Calculated properties

DFT-LDA predicts that a bilayer of SnSSe (Se-Sn-S from the bottom) on GaSe midway between AbbA BaC and AbbA CbA stacking (stacking sequence read from the bottom up, capital letters denote anions, lattice-matched by strain) (remark: not checked against measurements) has an energy relative to AbbA BaC stacking of 15.55 meV per unit cell, an interlayer spacing between the facing atomic planes of 3.136 Å and an electrostatic potential step (vacuum above minus below) of -374.3 mV. DFT-LDA predicts that an antiparallel CdCl2/GaSe heterobilayer with AbbA CbA stacking (CdCl2 on top) (stacking sequence read from the bottom up, capital letters denote anions, lattice-matched by strain) (remark: not checked against measurements) has an energy relative to AbbA BaC stacking of 0.87 meV per unit cell, an interlayer spacing between the facing atomic planes of 2.979 Å, an electrostatic potential step (vacuum above minus below) of 77.4 mV, an interlayer shear mode of rigid layers of 15.3 cm-1 and an interlayer breathing mode of rigid layers of 27.9 cm-1.